Calculated properties

Within r2SCAN with HSE06's shift, amorphous Hf91La9 oxynitride with 23% N (remark: a learned potential made the glass) is found to have a calculated Tauc gap of 3.80 eV and a RI at 633 nm of 2.274.
a-Al0.75Mg0.25O0.933N0.295 was studied in r2SCAN (remark: a learned potential made the glass), where its static dielectric constant equals 9.32.
a-Ge25Sb5Se70 was studied in r2SCAN with HSE06's shift (remark: a learned potential made the glass), where its RI at 1550 nm equals 2.516.
amorphous 75.7TiO2–18.3Al2O3–5.9GeO2 (mol%) was studied in r2SCAN (remark: a learned potential made the glass), where its static dielectric constant equals 20.7.
Within r2SCAN, amorphous Zr62Al20Si18 oxide (remark: a learned potential made the glass) is found to have a static dielectric constant of 16.0.
Within r2SCAN with HSE06's shift, amorphous 66.3SiO2–30.1MgO–3.6Al2O3 (mol%) (remark: a learned potential made the glass) is found to have a calculated Tauc gap of 6.19 eV and a RI at 633 nm of 1.543.
amorphous 38.9Ta2O5–61.1ZrO2 (mol%) was studied in r2SCAN with HSE06's shift (remark: a learned potential made the glass), where its calculated Tauc gap equals 4.70 eV and its RI at 633 nm equals 2.189.
Within r2SCAN, amorphous 40.8In2O3–59.2SnO2 (mol%) (remark: a learned potential made the glass) is found to have a static dielectric constant of 15.5.
a-Sb20Te43Se37 was studied in r2SCAN+rVV10 (remark: a learned potential made the glass), where its ρ equals 5.472 g/cm3, its elastic modulus equals 20.7 GPa, its average coordination number equals 2.39, its mean bond distance equals 2.714 Å and its formation energy per atom equals -0.0238 eV/atom.
a-Co73Ta20Zr7 was studied in r2SCAN (remark: a learned potential made the glass), where its ρ equals 10.98 g/cm3, its average coordination number equals 12.4, its mean bond distance equals 2.644 Å and its formation energy per atom equals 0.0140 eV/atom.
a-Ge25Sb20As18S37 was studied in r2SCAN with HSE06's shift (remark: a learned potential made the glass; this method failed a lab check: Tauc gap, between like materials), where its calculated Tauc gap equals 0.763 eV.
Within r2SCAN+rVV10, amorphous 42.9B2O3–42.9SiO2–14.3ZrO2 (mol%) (remark: a learned potential made the glass) is found to have a ρ of 2.254 g/cm3, an elastic modulus of 34.9 GPa, an average cation CN of 3.57, a mean bond distance of 1.555 Å and a formation energy per atom of -2.77 eV/atom.
Within r2SCAN with HSE06's shift, amorphous 70.1TiO2–29.9Ta2O5 (mol%) (remark: a learned potential made the glass) is found to have a calculated Tauc gap of 4.19 eV and a RI at 633 nm of 2.250.
amorphous 62.6In2O3–37.4ZnO (mol%) was studied in r2SCAN with HSE06's shift (remark: a learned potential made the glass), where its RI at 633 nm equals 2.155.
a-Ge49S51 was studied in r2SCAN with HSE06's shift (remark: a learned potential made the glass), where its RI at 1550 nm equals 3.155.
Within r2SCAN, amorphous Si48Sc30Mg22 oxide (remark: a learned potential made the glass) is found to have a formation energy per atom of -3.145 eV/atom.